Ba3O9Tm4 [R32] by r2SCAN -> largest squared electromechanical coupling factor for thickness-shear vibration 0.1 %, maximum effective transverse piezoelectric coefficient e31,f 0.24 C m⁻², highest figure of merit for piezoelectric energy harvesting 0.32 GPa
CsDyMo2O8 [P2/c], at T = 600 K by r2SCAN -> frequency at 50% cumulative lattice thermal conductivity for 100 nm grains 92 cm-1, frequency at 90% cumulative lattice thermal conductivity for 100 nm grains 806 cm-1
F7PSn [P1], p-type transport by HSE06 + spin-orbit coupling (remark: The holes are so heavy that they may hop rather than move in bands, which the calculation assumes) -> thermoelectric power at 900 K and a carrier density of 1e+18 cm⁻³ 801 μV/K, thermoelectric power at 900 K and a carrier density of 1e+19 cm⁻³ 603 μV/K, thermoelectric power at 900 K and a carrier density of 1e+20 cm⁻³ 405 μV/K, thermoelectric power at 900 K and a carrier density of 1e+21 cm⁻³ 208 μV/K
VS3 [P21/m], at 600 K by r²SCAN+rVV10 -> phonon frequency below which 50% of the heat is carried 73 cm-1, phonon frequency below which 90% of the heat is carried 168 cm-1